Simulation summary

compound	space group	functional	electron-phonon resistivity at 300 K [μΩ cm]	experiment
C11b tungsten disilicide	-	DFT-r2SCAN	10	resistivity = 70 μΩ cm
orthorhombic Sc₅AsSe₄	Immm	DFT-r2SCAN	36	-
Dy3Cu4Ge4	Immm	DFT-r2SCAN	21	-
tetragonal RhSrGe₃	I4mm	DFT-r2SCAN	28	-
orthorhombic CuIr₂Y₂	Immm	DFT-r2SCAN	34	-
L12 ScPt3	Pm-3m	DFT-r2SCAN	16	-
tetragonal In₂AuMg₄	I4/mmm	PBEsol with spin–orbit coupling	9	-
Nb	Cccm	DFT-r2SCAN	37	Nb (Im-3m): resistivity = 15.2 μΩ cm (273 K)
tetragonal ScGe₂ (scandium digermanide)	I4₁/amd	DFT-r2SCAN	24	-
hexagonal GaCdDy	P6̄2m	DFT-r2SCAN	44	-
hexagonal Ga₅PtSc₃	P6̄2m	PBEsol with spin–orbit coupling	28	-
hexagonal Ga₄MgYb	P6̄m2	DFT-r2SCAN	23	-
orthorhombic InCa₂	Pnma	DFT-r2SCAN	110	-
hexagonal Bi₂GaHf₆	P6̄2m	PBEsol with spin–orbit coupling	53	-
orthorhombic Ga₈Ir₃Er₃	Immm	DFT-r2SCAN	64	-
tetragonal IrSrGe₃	I4mm	PBEsol with spin–orbit coupling	29	-
C14 Zn₂Ti	-	DFT-PBEsol	45	-
cubic Ir₇Sc₄Si₆	Im3̄m	DFT-r2SCAN	47	-
ScFeGe	P-62m	DFT-PBEsol	370	-
ScNi2Al	Fm-3m	DFT-r2SCAN	13	-
orthorhombic Ti₄N₃	Cmmm	DFT-r2SCAN	30	-
orthorhombic ZnY₄Te₃	Cmmm	PBEsol with spin–orbit coupling	43	-
Tb4CoCd	F-43m	DFT-r2SCAN	160	-
rhombohedral Al₃ZnSc₄	R3̄m	DFT-r2SCAN	18	-
hexagonal ZnCu₆Ge	P6̄m2	DFT-r2SCAN	7	-
tetragonal Au₄ZrMg₂Y	P4/mmm	DFT-r2SCAN	25	-
tetragonal Pd₄Nb	I4/m	DFT-r2SCAN	25	-
hexagonal TaSnS₂	P6₃/mmc	PBEsol with spin–orbit coupling	29	-
monoclinic Ru₂Y₅	C2/c	DFT-r2SCAN	170	-
hexagonal Au₂Th	P6/mmm	PBEsol with spin–orbit coupling	22	-
orthorhombic Sn₂CuBa	Cmcm	PBEsol with spin–orbit coupling	37	-
tetragonal Zn₂BaSi₂	I4/mmm	DFT-r2SCAN	23	-